Computed values

Calculations on the (110) surface of KTiPSe5 [C2/m] (13.5 Å film) with HISS yield a calculated band gap of 2.19 eV.
Calculations on the (10-10) surface of SrAu2Cu [R-3m] (7.7 Å film) with hybrid DFT (HSE06) yield a calculated band gap of 0.00 eV.
With r2SCAN+SOC, we obtain for a (110)-oriented tetragonal Al3CuPd4 surface [P4/mmm] (10.7 Å film) (remark: doubtful) a density of states within about 0.2 eV of the Fermi level of 0.295 states/eV per atom.
Calculations on a (110)-oriented orthorhombic CdMgSSe surface [Pmn2_1] (10.8 Å film) with sX-LDA yield a calculated band gap of 2.57 eV.
With DFT (r2SCAN), we obtain for tetragonal Al4FeGe2Sc2 [I4/mmm] an energy of formation of -0.54 eV/atom.
With optPBE-vdW, we obtain for a Fe_Cu center in 3R-CuLaO2 (1 in 8) a calculated widest gap near the Fermi level of 0.963 eV and a calculated gap between filled and empty levels of 0.000 eV.
With r2SCAN+D3(BJ)+SOC, we obtain for a Vac_La^{0} center in hexagonal Ag3LaPt2 [P6/mmm] (36-atom cell) a density of states within about 0.4 eV of the Fermi level of 0.340 states/eV per atom.
With HSEsol, we obtain for a (001)-oriented cubic PbTe2 surface [Pa-3] (3.8 Å film) (remark: doubtful) a work function of 4.24 eV.